First-principles data

According to hybrid DFT (HSE06), missing O atom with H added, near the boundary of amorphous Al2O3 on amorphous InGa3Zn2O8 (2.0 Å into the a-Al2O3 from interface 1) (remark: one site in one model; includes a wider rearrangement of the stack; an unsure charge correction; a lower structure may be missing; the passivant doesn't stay bonded at the defect; not checked against measurements) has a binding energy (positive if bound) relative to a free H atom (Fermi level at the VBM of amorphous InGa3Zn2O8) of 6.40 eV, a binding energy (positive if bound) relative to a free H atom (Fermi level at mid-gap of amorphous InGa3Zn2O8) of 4.96 eV and a binding energy (positive if bound) relative to a free H atom (Fermi level at the CBM of amorphous InGa3Zn2O8) of 3.53 eV.

According to PBEsol ΔSCF on r²SCAN+rVV10 geometries, a P atom (bonded to 3 H, and to Hf of the surface) of intact adsorbed PH3 on hydroxyl-covered monoclinic HfO2(-111) with OH densities of 2.3 nm⁻² (terminal) and 2.3 nm⁻² (bridging) (0.76 nm⁻² coverage) (remark: its lab check passed, but had no case like this) has a core-level P 2p3/2 binding energy (from the vacuum level of the adsorbate-free surface, calibrated to one measured line) of 136.29 eV.